Within WC, rhombohedral F6HgNi (R-3) (remark: without LO-TO splitting) is found to have a top zone-centre optical mode of 628 1/cm.